{"formula": "film of fcc Pd(111) on hexagonal GaS(0001)", "xc": "r2SCAN+rVV10", "d_min (film–substrate) [Å]": 2.35, "interface dipole barrier [eV]": 0.692}
{"formula": "P21/c Sr2B2O5(101) on P42/nmc ZrO2(100)", "xc": "r2SCAN+rVV10", "work per unit area to separate the interface into two free surfaces [J/m²]": 1.59, "d_min (film–substrate) [Å]": 2.21, "interface dipole barrier [eV]": -3.64}